Calculated properties

With DFT (LDA), we obtain for Al6N5P [#156] an electronic DOS in a window of about ±0.4 eV centered on the Fermi energy of 0.083 states/eV per atom.